Calculated properties

compound & symmetry & system & method & net spin moment [μB/atom] & measured \\
\hline
MnCr2O4 & I41md & +1.5% biaxial strain in the (100) plane & HSEsol & 0.00 & unstrained MnCr2O4 (spinel, Fd-3m): saturation moment per atom 0.171 μB (4 K) \\
PdNi & P-3m1 & -3% (0001) biaxial strain, out-of-plane dimension fixed & revPBE & 0.48 & - \\